DFT results

Calculations on In₂Na₂S₆Si [Cc] with r²SCAN yield an E_form of -1.03 eV atom⁻¹. With r²SCAN+U, we obtain for Ba16ZnSc7Mo8O48 [I4mm] a mass per unit volume of 6.22 g/cm3. With r²SCAN+rVV10, we obtain for Se₅Te [C2] a calculated bandgap energy of 0.91 eV. Calculations on Rh₂Ru [I4/mmm] with r²SCAN yield a bulk elastic modulus of 298 GPa. Calculations on NNb₅Si₃ [P6₃/mcm] with r²SCAN yield a volume per atom of 14.5 Å^3/atom. With r²SCAN, we obtain for CaGeN [P3̄m1] an E_form of -0.76 eV atom⁻¹. With HSE06, we obtain for GaN₂Y [Pmc2₁] a calculated bandgap energy of 2.33 eV. Calculations on Zn2(PO4)(OH) [P-1] with HSE06 yield a calculated Eg (direct) of 5.50 eV. Calculations on CuHg₂InSe₄ [I4̄2m] with r²SCAN yield an E_form of -0.41 eV atom⁻¹. With r²SCAN, we obtain for ordered Cu₂Cd₀.₅Zn₀.₅SiS₄ [P4̄2m] a modulus of elasticity in shear of 34 GPa and a Young's modulus (Y) of 91 GPa. With HSE06, we obtain for Ag₂GeS₂Se [Cmc2₁] a calculated Eg (direct) of 1.45 eV and a calculated Eg^SOC of 1.44 eV. With r²SCAN, we obtain for CaB4S7 [Pmn21] a volume per atom of 15.8 Å^3/atom.